According to RPBE, Pd5Se2 in C2/c, No. 15 has a difference in adsorption energies ΔΔE_ads(OH − OOH) at the RPBE level of -3.21 eV.